With HISS+SOC, we obtain for L12 TiIr<sub>3</sub> a calculated bandgap of 0.00 eV.

Calculations on SrPbTeO<sub>6</sub> (P312, No. 149) with r²SCAN0 yield a calculated lowest direct band-gap energy E<sub>dir</sub> of 4.476 eV.

Calculations on ordered ScGa<sub>0.5</sub>Al<sub>0.5</sub> (Pmma, No. 51) with SevenNet-0 (machine-learned potential) (remark: doubtful: it relaxed to a cell whose proportions differ from the given one's by over 8%) yield a lowest optical phonon frequency at Γ (imaginary shown as negative) of -27.32 cm-1.

With AM05, we obtain for Zr<sub>2</sub>CuZn<sub>6</sub> (P6/mmm, No. 191) (lattice parameters set to Zr<sub>2</sub>AgZn<sub>6</sub> values) a DOS near E<sub>F</sub> (about ±0.2 eV) of 0.604 states/eV per atom.